Simulation summary

| Compound | Symmetry | Case | Theory | Remark | Result |
|---|---|---|---|---|---|
| SnIn$_{4}$Ag$_{15}$ | P4/mmm | Va$_{In}$ (q = 0) center (site 1 of 2), vs. pure elements, 40 atoms/cell | BEEF-vdW | doubtful: it includes the strain energy of another functional's geometry | E$_{form}$ 0.29 eV |
| Al$_{3}$NiPtRu(110) slab | P4mm | 8.6 Å thick film | PBEsol | - | E$_{vac}$ − E$_{F}$ 4.88 eV |
| CdPb$_{3}$S$_{2}$Se$_{2}$(11$\bar{2}$0) slab | R$\bar{3}$m | 10.4 Å thick film | r2SCAN+SOC | - | calculated minimum direct energy gap 0.533 eV |
| Au$_{3}$Sr(10$\bar{1}$0) slab | R$\bar{3}$m | 12.1 Å thick film | HSE06 | - | calculated bandgap 0.00 eV |
| CaSrBa$_{2}$(110) slab | F$\bar{4}$3m | 9.9 Å thick film | r²SCAN | doubtful | N(E) within ~0.2 eV of E$_{F}$ 1.364 states/eV per atom |
| HgZn3S3Se | R3m | - | PBEsol | - | minimum optical phonon frequency ω$_{min}$ at the Γ point (imaginary modes negative) 28.28 cm^-1 |
| Bi$_{8}$Ni$_{3}$Y$_{4}$ | P$\bar{4}$m2 | - | HSE06 | - | N(E) within ~0.4 eV of E$_{F}$ 0.443 states/eV per atom |
| MgHfBi | - | (100) film, about 11 Å thick ({110} on the underlying tetragonal axes), with Cd for the outermost Mg | optPBE-vdW | - | E$_{vac}$ − E$_{F}$ 4.22 eV |
| Al$_{7}$Ag$_{2}$La$_{2}$Sr | C2/m | Va$_{Al}$ (q = 0) center (6-fold site), 36-atom supercell | r2SCAN+SOC | - | N(E) within ~0.4 eV of E$_{F}$ 0.448 states/eV per atom |
| Co$_{7}$Rh$_{3}$(110) slab | Amm2 | 3.9 Å thick film | HISS | - | E$_{vac}$ − E$_{F}$ 4.36 eV |
| TcCaF$_{6}$(001) slab | Fm$\bar{3}$m | 8.3 Å thick film | HISS+SOC | - | N(E) within ~0.2 eV of E$_{F}$ 0.695 states/eV per atom |
| AlAg$_{5}$ | Cmmm | Va$_{Ag}$ (q = 0) center (site 3 of 3), 36-site supercell, μ_Ag at the Ag-rich limit | AM05 | doubtful: it includes the strain energy of another functional's geometry | E$_{form}$ 1.23 eV |